Simulation summary

| formula | space group | system | theory | theoretical energy gap [eV] |
|---|---|---|---|---|
| AgTeO₃ | C2/m, #12 | - | r²SCAN+D3(BJ) | 0.00 |
| Ba₂MgSeO₆ | Fm3̄m, #225 | - | DD-r²SCANH | 3.41 |
| Ba₃SrTaNbO₉ | P3m1, #156 | +3% (0001) biaxial strain, out-of-plane dimension fixed | GW (G0W0@HSE06) | 5.18 |
| Sr₂LaRuO₆ | P1̄, #2 | - | HSE06 | 2.27 |
| Co₂Ag₃Ir₃ | Amm2, #38 | fixed Co₂Ag₃Cu₃ cell | HSE06 | 0.00 |
| C8H18N2Te4 | C2/m | - | HSE12s | 1.23 |
| CsScTe₂ | P6₃/mmc, #194 | fixed RbScTe₂ cell | r2SCAN | 1.22 |
| Mn₂Ru₃Pt₂Ni₃ | P4/mmm, #123 | - | AM05 | 0.00 |
| GePtS₂Te₂ | P3̄m1, #164 | fixed GeSnS₂Te₂ cell | HSE06 | 0.00 |
| Ir2NiCu2Al5 | Cm | - | HSE06 | 0.00 |
| CdAlSbS | R3m, #160 | - | TASK | 1.42 |
| aluminium arsenate | C222₁, #20 | - | r2SCAN | 4.87 |